Simulation summary

[hybrid DFT (HSE06)] monoclinic hafnium dioxide [P21/c], arsenic on the oxygen site (AsO), charge 0, spin 1/2, on the O site with 3 Hf at a mean 2.08 Å, about C1 symmetry, nucleus: O with 3 Hf at 2.07 to 2.21 Å, 2.59 Å from the atom with the most spin (remark: this charge is never the stable one; the sign means little, as η is near 1): e²qQ/h for ¹⁷O = -1.41 MHz, electric field gradient asymmetry parameter = 0.99
[r2SCAN on HSE06 geometries] alpha-quartz silicon dioxide [P3221], silicon monovacancy paired with fluorine on the oxygen site (VSi–FO), charge 0, spin 1/2, about C1 symmetry, nucleus: O with 1 O at 1.45 Å and 1 Si at 1.69 Å, 2.81 Å from the atom with the most spin: e²qQ/h for ¹⁷O = -19.3 MHz, N↑ − N↓ in the atom's Voronoi cell = 0.020 electrons
[r2SCAN on HSE06 geometries] monoclinic InGaZnO4 (IGZO) [P2/m], zinc on the gallium site (ZnGa), Ga and Zn ordered in rows, charge 0, spin 1/2, about Cs symmetry, nucleus: O with 1 Ga at 1.94 Å and 2 Zn at 2.07 Å, with the most spin: e²qQ/h for ¹⁷O = -7.25 MHz, N↑ − N↓ in the atom's Voronoi cell = 0.550 electrons
[r2SCAN on HSE06 geometries] α-aluminium oxide, nitrogen at an interstitial site (N_i), charge 0, spin 1/2, about C1 symmetry, nucleus: O with 1 N at 1.31 Å and 1 Al at 1.72 Å, 1.31 Å from the atom with the most spin: e²qQ/h for ¹⁷O = 11.0 MHz, N↑ − N↓ in the atom's Voronoi cell = 0.361 electrons
[r2SCAN on HSE06 geometries] wurtzite zinc(II) oxide, oxygen monovacancy (VO), charge +1, spin 1/2, about C3v symmetry, nucleus: O with 4 Zn at 1.97 Å, 4.9 Å from the atom with the most spin, mean of 6 alike (remark: this charge is never the stable one): e²qQ/h for ¹⁷O = 0.03 MHz, N↑ − N↓ in the atom's Voronoi cell = 0.002 electrons